Computed values

ferroelectric o-phase (Pca21) Hf₀.₅Zr₀.₅O₂ (001) layer between two grounded Cu (111) contacts, monodomain ordered-alloy ferroelectric 8 cation layers thick, fcc Cu constrained to its in-plane lattice, abrupt interfaces, polarization with respect to Fm-3m fluorite; PBEsol with a finer k-mesh on r2SCAN+rVV10 geometries (remark: the same calculation in r2SCAN+rVV10 missed its lab check; includes any change in the interface's bonding); Φ_n(P away from electrode) − Φ_n(P toward electrode) -0.43 eV